Calculations on an unsupported 6-cation-layer Hf$_{0.5}$Zr$_{0.5}$O$_2$ (100) slab cleaved from the monoclinic P21/c phase (alternating Hf and Zr planes, 1 NH$_3$ adsorbed per 27 Å² cell on each surface) with one-shot HSE06 on r²SCAN+rVV10 orbitals and geometries (remark: not checked against measurements; sensitive to the arrangement of H) yield a shift in bulk-based ionization potential from the bare-slab value (averaged over both surfaces) of -2.00 eV.

With one-shot HSE06 on r²SCAN+rVV10 orbitals and geometries, we obtain for a free-standing (010) film of 6 cation layers cut from antipolar orthorhombic (Pbca) ZrO2 (indexed on a 10.1 × 5.3 × 5.1 Å cell, with 2 × (O replaced by NH) on each face per 51 Å² cell) (remark: not checked against measurements; sensitive to the arrangement of H) a shift in bulk-based ionization potential from the bare-slab value (averaged over both surfaces) of -1.48 eV.

Calculations on a free-standing (011) film of 4 cation layers cut from polar orthorhombic (Pca21) HfO2 (polar axis c, with 3 H2O taken up on each face and 1 × (H⁺ taken off on the positive face and H⁺ added on the negative face) per 37 Å² cell) with one-shot HSE06 on r²SCAN+rVV10 orbitals and geometries (remark: not checked against measurements; some molecules are loosely bound and turn easily; sensitive to the arrangement of H) yield a shift in bulk-based ionization potential from the bare-slab value (averaged over both surfaces) of 0.05 eV.